Simulation summary

harmonic transition-state theory on r²SCAN+rVV10//rev-vdW-DF2 run on reaction Rh(CH2CHCHCH2)(Cp)* + O* → Rh(CH2CHCHCH2)* + cyclo[CH(O)CHCHCHCH]* on Rh(100) (remark: the same calculation in rev-vdW-DF2 missed its lab check on barriers; an adsorbate's ring lies on the surface, and has nearly left its metal; only an estimate, as no saddle converged) finished: log10 of the forward rate constant in s⁻¹ (200 °C, per site at unit coverages) = -7.5, log10 of the forward rate constant in s⁻¹ (300 °C, per site at unit coverages) = -3.9, log10 of the forward rate constant in s⁻¹ (400 °C, per site at unit coverages) = -1.4
HSE06 run on wurtzite GaN [P63mc], Au on Ga's site, charge 0, spin 1, about Cs symmetry (remark: the ground state is unsure) finished: net spin on all the Au atoms = 0.63 electrons, net spin on all the Ga atoms = 0.03 electrons, net spin on all the N atoms = 1.35 electrons
HSE06 run on gallium aluminum phosphide (GaAl₃P₄) [P4̄3m, no. 215], interstitial nickel atom, alloy with ordered site occupancies (remark: a lower state may be missing; this method missed its lab check on levels) finished: emission width at 300 K (electron capture at charge +1) = 0.25 eV
RPBE//rev-vdW-DF2 run on SiH₃N(CH₃)₂(ads) → N(CH₃)₂(ads) + SiH₃(ads) on CoSi₂(111) (Si termination, Si precoverage 16.1 nm⁻²), supercell area of 1.12 nm² finished: energy of the transition state relative to the gas-phase reactant = 0.74 eV
optB86b-vdW on r²SCAN geometries run on intermetallic RhAl [Pm3̄m, no. 221], vacancy-mediated zirconium diffusion, at an Al lattice site with a paired Al vacancy, rich limits bounded by the pure elements or by spontaneously forming vacancies, no competing compounds included (remark: the same calculation in r2SCAN missed its lab check; diffusion in real samples may be far faster) finished: activation energy of diffusion with equilibrium vacancies (Rh-rich) = 2.18 eV, activation energy of diffusion with equilibrium vacancies (Al-rich) = 3.91 eV
ωB97M-V//r²SCAN+rVV10 run on hydroxylated α-cristobalite SiO₂(101) surface with a single-silanol density of 4.9 OH/nm², etch step (*O)3Si(OH) + HF(g) + NH3(g) → (*O)3SiF + H2O(g) + NH3(g) (HF replacing OH, with NH3 as the proton's relay), 1.63 nm² supercell (remark: not checked against measurements; a proton is already shared or passed in the adsorbed state; other bonds change too) finished: co-adsorption energy of both molecules before reaction (negative if bound) = -1.58 eV
r²SCAN run on amorphous In-Ga oxide (In:Ga = 1:5), Ga atom (bonded to 4 O; 2.67 Å from the defect) at an O vacancy holding one H (charge -1; as H on metal; the missing O was bonded to 1 In and 2 Ga; nearest metals Ga at 1.6 Å, Ga at 2.0 Å, In at 2.2 Å, Ga at 3.3 Å and Ga at 3.3 Å) (remark: not checked against measurements; a learned potential made the glass; metals trap two of the electrons, and in HSE06 such forms are almost never as stable as charge +1; without the cell's charged background, about 0.2 eV higher per unit of positive charge; with the core hole its sign may differ) finished: initial-state Ga 1s binding-energy shift (relative to its element's mean in the defect-free film) = 0.12 eV, initial-state Ga 1s binding-energy shift (relative to the same atom without the defect) = -0.10 eV
optB86b-vdW on r²SCAN geometries run on titanium nitride (Ti₂N) [P4₂/mnm, no. 136], vacancy-mediated rhodium diffusion, occupying the Ti lattice site, associated with a missing Ti atom (remark: not checked against measurements) finished: solute-vacancy binding energy (positive if they attract) = 0.53 eV
binary-encounter-Bethe (BEB) theory on G0W0 levels//ωB97X-D3(BJ) run on gaseous NF2Cl, name: chlorodifluoroamine (remark: not checked against measurements) finished: total electron-impact ionization cross section at 200 eV = 6.13 Å², total electron-impact ionization cross section at 500 eV = 3.89 Å², total electron-impact ionization cross section at 1000 eV = 2.44 Å²
PBEsol on HSE06 geometries run on Si, substitutional gold atom paired with a substitutional antimony atom, charge +1, spin 1/2, about Cs symmetry, nucleus: Si with 3 Si at 2.31 to 2.40 Å and 1 Au at 2.41 Å, 4.02 Å from the atom with the most spin, mean of 2 alike (remark: the ground state is unsure) finished: net spin on the atom (in its Voronoi cell) = 0.049 electrons
r²SCAN run on tetragonal rutile SnO₂, interstitial silver atom, lowest-energy state along the hop path (remark: the supercell may bias an open shell's anisotropy; not checked against measurements) finished: lowest principal value of the elastic dipole (positive if it expands the crystal) (charge +2, Fermi level at the valence band top) = 12.7 eV, middle principal value of the elastic dipole (positive if it expands the crystal) (charge +2, Fermi level at the valence band top) = 17.1 eV, highest principal value of the elastic dipole (positive if it expands the crystal) (charge +2, Fermi level at the valence band top) = 22.3 eV
BEEF-vdW on rev-vdW-DF2 geometries run on bare RuO2(110), ordered monolayer of the thiol C8H18S (R-SH → RS* + H*, R = octyl, H* on a surface anion) (remark: not checked against measurements; r2SCAN+rVV10's magnetism here may be an artefact; a small difference, which magnifies errors; at one density or more, without spin, though the layer may be magnetic) finished: reaction energy per added molecule (on going from 2.55 to 3.40 per nm², negative if favourable) = -1.6 eV